DFT results

PBEsol run on PdNi2Si4 (R-3m), (10-11) surface, 12.6 Å film finished: surface energy = 1.57 J/m2
r2SCAN run on Y₆PdBi₂ (101̄0) surface (#189), 14.5 Å film finished: surface energy = 0.83 J/m2
vdW-DF-cx run on YAlO₃ (#74) (remark: doubtful: it includes the strain energy of another functional's geometry) finished: formation energy = -3.67 eV/atom [experiment: YAlO3 (perovskite, Pnma): formation enthalpy -1813.4 kJ/mol (298 K)]
r2SCAN+SOC run on Ta₇VC₈ (#2), Si_C defect (site 4 of 4), 1 in 16 (remark: doubtful: it includes the strain energy of another functional's geometry) finished: substitution energy = 2.86 eV
r2SCAN run on Rb2Ga2As2O (C2/m) finished: electron effective mass = 0.28 m_e
r2SCAN run on Au₂AgAl (#123), neutral V_Ag defect, 32-atom cell finished: mean outward shift of the defect site's first shell of neighbours = -0.033 Å, largest shift of a host atom = 0.061 Å
r2SCAN+rVV10 run on CoSe (#166), ultrathin sheet, 4 layers finished: work function = 4.51 eV
r2SCAN run on BaSr2RhO5 (Immm) finished: density of states within about 0.4 eV of the Fermi level = 0.315 states/eV per atom, spin polarisation near the Fermi level = -43.17 %, largest spin moment on one atom = 0.569 μB
r2SCAN run on LaCuO3 (Ama2), (010) surface, 6.3 Å film finished: electron affinity = 3.95 eV
r2SCAN run on FeNi₆Ge (#123), neutral V_Ni defect (next to 2 Fe, 2 Ge and 8 Ni), 32-atom cell, from the pure elements finished: formation energy = 1.47 eV
r2SCAN+rVV10 run on FeGa₃ (#136), Hf_Ga defect (2-fold site), 1 in 24 (remark: doubtful) finished: net spin moment of the cell = 1 μB, largest spin moment on one atom = 0.724 μB
r2SCAN run on Ni3Sn2Sb (Cmcm) finished: lattice constant a = 11.82 Å, lattice constant b = 6.828 Å, lattice constant c = 5.050 Å, density = 8.722 g/cm³, mean distance to the nearest neighbour = 2.559 Å, shortest distance between two atoms = 2.525 Å